Calculated properties

Hf₃Co₂Ge₄ (C2/m), (010) facet, slab thickness = 4.0 Å
functional: PBEsol
work function φ: 4.54 eV

Ag₂Au₃Pt₂ (C2/m)
functional: r2SCAN
lattice parameter along the a axis: 9.639 angstrom
unit cell dimension b: 2.833 angstrom
cell parameter along the c axis: 8.626 angstrom
density: 16.97 g/cc
mean NN distance: 2.804 angstrom
interaxial angle β in the conventional cell: 96.16 degrees

Mo₂S₃Se (R3m), iodine-on-selenium substitution (site 1 of 2), 1 of 6 replaced
functional: optB86b-vdW
remark: doubtful: it includes the strain energy of another functional's geometry
energy of substitution: 1.47 eV

CdCsAs (P4/nmm), (100) facet, slab thickness = 11.5 Å
functional: LDA
remark: doubtful: it includes the strain energy of another functional's geometry
E_surf: 0.54 J m-2